Calculated properties

| formula | space group | case | theory | result |
|---|---|---|---|---|
| Cu2CoSnS4 | Fmm2 | -3% [010] uniaxial strain | MS2 | calculated bandgap 0.59 eV |
| V2CS | P6_3/mmc | - | r²SCAN | ΔE_f -0.89 eV atom⁻¹ |
| Ni11Si5 | Pm-3m | - | r²SCAN | atomic volume 10.6 Å³/atom |
| C22H24S2 | P-1 | at 1 GPa | HSE06+D3 | calculated bandgap 3.44 eV |